At the r2SCAN, with half a hole level, sinoite (Si2ON2) (element: N, hole: half) shows a N K-edge energy at the first inflection point in the half-core-hole approximation of 401.9 eV, an E_peak (first peak, N K-edge NEXAFS, HCH) of 405.19 eV, a N 1s X-ray absorption cross section at the lowest-energy peak with half an electron removed from the core level of 1.916 Mb and a half-core-hole (HCH) energy of the nitrogen K-edge absorption maximum of 405.2 eV.